DFT results

With r2SCAN, we obtain for H migration by the interstitial mechanism in Ni3Al (Pm-3m) (remark: not checked against measurements; run without spin, though r2SCAN would give the crystal moments) a migration barrier for 3D diffusion without ZPE correction of 1.15 eV and a 3D migration energy barrier Em with zero-point correction of 1.19 eV.
With PBEsol on rescaled r²SCAN geometries, we obtain for Br interstitial migration in titanium disilicide (Fddd) (at rest Br takes a site of Si and pushes that atom out) (remark: not checked against measurements; the small cell strains the saddle, raising its energy) a migration barrier for 3D diffusion without ZPE correction of 2.23 eV and an Em for 3D diffusion (incl. r2SCAN ZPE) of 2.22 eV.
With PBEsol on rescaled r²SCAN geometries, we obtain for C migration by the interstitial mechanism in Ir (Fm-3m) (remark: the same calculation in r2SCAN missed its lab check on diffusivities) a migration barrier for 3D diffusion without ZPE correction of 1.69 eV and an Em for 3D diffusion (incl. r2SCAN ZPE) of 1.68 eV.
With RPBE on rescaled r²SCAN geometries, we obtain for O migration by the interstitial mechanism in Ti (P63/mmc) (remark: the same calculation in r2SCAN missed its lab check on diffusivities) a migration barrier for 3D diffusion without ZPE correction of 1.93 eV and an Em for 3D diffusion (incl. r2SCAN ZPE) of 1.91 eV.
With RPBE on rescaled r²SCAN geometries, we obtain for F interstitial migration in Ru2Al3 (I4/mmm) (remark: not checked against measurements; the barrier differs much at the rougher settings that chose the path) a migration barrier for 3D diffusion without ZPE correction of 2.06 eV and an Em for 3D diffusion (incl. r2SCAN ZPE) of 2.07 eV.
With r²SCAN+rVV10 on rescaled r²SCAN geometries, we obtain for N interstitial migration in wolfram (Im-3m) (remark: the same calculation in r2SCAN missed its lab check on diffusivities) a migration barrier for 3D diffusion without ZPE correction of 0.88 eV and an Em for 3D diffusion (incl. r2SCAN ZPE) of 0.86 eV.
Calculations on I interstitial migration in copper (Fm-3m) (at rest I takes a site of Cu and pushes that atom out) with RPBE on rescaled r²SCAN geometries (remark: not checked against measurements; the small cell strains the interstitial, raising its energy; the small cell strains the saddle, raising its energy) yield a migration barrier for 3D diffusion without ZPE correction of 0.84 eV and an Em for 3D diffusion (incl. r2SCAN ZPE) of 0.84 eV.
With r²SCAN+rVV10 on rescaled r²SCAN geometries, we obtain for B migration by the interstitial mechanism in Al (Fm-3m) (remark: the same calculation in r2SCAN missed its lab check on diffusivities) a migration barrier for 3D diffusion without ZPE correction of 1.06 eV and an Em for 3D diffusion (incl. r2SCAN ZPE) of 1.03 eV.
Calculations on H migration by the interstitial mechanism in Co (Fm-3m) (ferromagnetic) with r²SCAN on rescaled RPBE geometries (remark: the same calculation in RPBE missed its lab check on activation energies; this functional tends to overestimate metals' moments) yield a migration barrier for 3D diffusion without ZPE correction of 0.57 eV and a ZPE-corrected 3D migration barrier (ZPE from RPBE) of 0.61 eV.
Calculations on H interstitial migration in osmium (P63/mmc) with r²SCAN+rVV10 on rescaled r²SCAN geometries (remark: the same calculation in r2SCAN missed its lab check on activation energies) yield a migration barrier for 3D diffusion without ZPE correction of 0.74 eV and an Em for 3D diffusion (incl. r2SCAN ZPE) of 0.82 eV.
With RPBE on rescaled r²SCAN geometries, we obtain for S interstitial migration in ruthenium monosilicide (Pm-3m) (remark: not checked against measurements; the small cell strains the interstitial, raising its energy; the small cell strains the saddle, raising its energy) a migration barrier for 3D diffusion without ZPE correction of 0.98 eV and an Em for 3D diffusion (incl. r2SCAN ZPE) of 0.97 eV.
Calculations on B interstitial migration in nickel monosilicide (Pnma) with PBEsol on rescaled r²SCAN geometries (remark: not checked against measurements; a lower path may have been missed) yield a migration barrier for 3D diffusion without ZPE correction of 1.62 eV and an Em for 3D diffusion (incl. r2SCAN ZPE) of 1.63 eV.